crystal	space group	method	number of 2p electrons per boron atom in filled states	mean energy of the filled boron 2p states measured from the valence band edge [eV]	number of 2p electrons per oxygen atom in filled states	mean energy of the filled oxygen 2p states measured from the valence band edge [eV]
NaSrB5O9	P21/c, monoclinic	DFT-r2SCAN	1.1	-4.91	5.0	-2.84